| compound | symmetry | case | method | result |
|---|---|---|---|---|
| CdTi2P2 | No. 99 | at 10 GPa | PET-MAD-S 1.6 (machine-learned potential) | volume per atom 18.3 Å^3/atom |
| Hg3Ca2Ge | No. 166 | +2% uniaxial strain along [11-20] | GGA-PBEsol | density of states within about 0.2 eV of the Fermi energy 0.466 states/eV per atom; strain energy E_s 3.113 meV/atom; longitudinal stress in uniaxial tension (+) or compression (−) 1.892 GPa |